Compound & Space group & Theory & Calculated band gap [eV] \\
\hline
cubic Pd$_{5}$Sr & F$\bar{4}$3m & r²SCAN & 0.00 \\